## single Bi adatom at a close-packed step on vicinal V(110)
RPBE results
remark: the same calculation in r2SCAN+rVV10 missed its lab check on barriers; the adatom is metastable, as it's lower once it enters or rearranges the surface; the program warned about an electronic state
exchange barrier for interlayer transport down the step, measured from the upper-edge site: 0.362 eV
Ehrlich–Schwoebel barrier for exchange (step-descent saddle energy minus terrace saddle energy): 0.309 eV